Calculated properties

When tetragonal AgSbS<sub>2</sub> (space group P4<sub>1</sub>22) is calculated with r2SCAN, the shear modulus is 15 GPa and the Young's modulus is 40 GPa.
When tetragonal TiRuO<sub>4</sub> (space group P-42<sub>1</sub>m) is calculated with r2SCAN, the largest atomic moment is 1.06 μB, the magnetisation is 0.00 T and the size of the spin polarisation at Fermi level is 0.00 %.
When orthorhombic Ag<sub>3</sub>SnF<sub>8</sub> (space group C222) is calculated with r2SCAN, the density is 4.59 g/cm³, the energy above competing phases is 69 meV/atom, the cohesive energy is 3.36 eV/atom and the states at Fermi level is 0.43 per eV per atom.
When the (112) surface of tetragonal V<sub>5</sub>Fe<sub>10</sub>Ga<sub>4</sub>Ge (space group I4/m) is calculated with r2SCAN, the work function is 4.1 eV.
When triclinic ErYO<sub>2</sub>(SeO<sub>4</sub>) (space group P-1) is calculated with r2SCAN+rVV10, the volume is 13 Å³/atom.
When triclinic Cu<sub>5</sub>Te<sub>2</sub>F (space group P-1) is calculated with r2SCAN+rVV10, the density is 7.13 g/cm³, the energy above competing phases is 98 meV/atom, the cohesive energy is 3.62 eV/atom and the states at Fermi level is 0.17 per eV per atom.
When tetragonal Mn<sub>6</sub>FeIr<sub>3</sub>Ga<sub>2</sub> (space group I-4m2) is calculated with r2SCAN, the largest atomic moment is 3.72 μB, the magnetisation is 0.20 T and the size of the spin polarisation at Fermi level is 5 %.
Experimentally, Mn0.5NbS2 (alloy, hexagonal) has a density of 4.71 g/cm³. When trigonal MnNb<sub>2</sub>S<sub>4</sub> (space group P-3m1) is calculated with r2SCAN+rVV10, the density is 5.07 g/cm³, the energy above competing phases is 111 meV/atom, the cohesive energy is 5.40 eV/atom and the states at Fermi level is 0.12 per eV per atom.
When monoclinic Na<sub>2</sub>Ti<sub>3</sub>F<sub>8</sub> (space group C2/m) is calculated with r2SCAN+U (remark: the magnetic order is undecided), the magnetic moment is 0.2 μB/atom.
When LaCuO3 (space group R-3c) is calculated with r2SCAN+U, the largest atomic moment is 0.79 μB, the magnetisation is 0.00 T and the lead of parallel spins over the best other order is -184 meV per magnetic atom.
When trigonal GeSe<sub>2</sub> (space group P-3m1) (no spin) is calculated with r2SCAN+rVV10, the volume is 23 Å³/atom.
When monoclinic InBS<sub>3</sub> (space group C2/c) is calculated with r2SCAN+rVV10, the formation energy is -0.6 eV/atom.
When orthorhombic ZrTa<sub>2</sub>Zn (space group Pmma) is calculated with r2SCAN, the volume is 18 Å³/atom.
We ran r2SCAN+rVV10 on triclinic ScIrS<sub>3</sub> (space group P-1) and found that its formation energy is -1.3 eV/atom.
We ran r2SCAN on Co2Fe4O9 (space group P-3c1) and found that its formation energy is -1.5 eV/atom.
We ran r2SCAN+U+rVV10 on triclinic BiCo<sub>2</sub>GaO<sub>5</sub> (space group P1) and found that its largest atomic moment is 2.61 μB, its magnetisation is 0.08 T and its lead of parallel spins over the best other order is -38 meV per magnetic atom.